Calculated properties

one Se atom on free-standing monolayer h-BN with a Stone–Wales defect, after relaxation the defect differs on its two sides, one called upper by transition-state theory on HSE06-D3(BJ) on r2SCAN+rVV10 geometries (remark: not checked against measurements; bonds of the sheet break open; new bonds form within the sheet; a lower site may be missing; the atom heals the defect; the atom probably desorbs more easily than it passes; rough, by a factor of ten or more; no tunnelling) -> log10 of the escape rate through the sheet in s⁻¹ from where it lands coming from above, T = 25 °C -40.5, log10 of the escape rate through the sheet in s⁻¹ from where it lands coming from above, T = 400 °C -11.2